DFT results

formula	space group	case	method	remark	result
α-Al2O3	R-3c, No. 167	defect pair of Cl at the O position and Cl at the O position (Cl_O–Cl_O), most stable configuration of each charge state	HSE06	not checked against measurements	ε(+2/0) − E_VBM at ΔV/V = -1.5% (hydrostatic) 7.179 eV; ε(+2/0) − E_VBM at ΔV/V = +1.5% (hydrostatic) 7.011 eV; (+2/0) charge transition level above the VBM at -2% biaxial strain in the (001) plane 7.371 eV; (+2/0) charge transition level above the VBM at +2% biaxial strain in the (001) plane 6.577 eV; ε(+2/0) − E_VBM for the lowest-energy orientation under [100] uniaxial stress at -1% strain 7.141 eV; ε(+2/0) − E_VBM for the lowest-energy orientation under [100] uniaxial stress at +1% strain 7.007 eV
pristine AlN(10-10)	-	C atom (in C4H10AlO; bonded to 3 H and C; one of 2 alike) of reacted AlMe2(OiPr) (split into C4H10AlO (on Al and N) and CH3 (on Al)), surface coverage 0.59 nm⁻²	PBEsol ΔSCF on r2SCAN+rVV10 geometries	not checked against measurements; other products may be lower	shift in carbon 1s binding energy from that of carbon bonded to 3 H and one C in gaseous dimethylaluminium isopropoxide -0.56 eV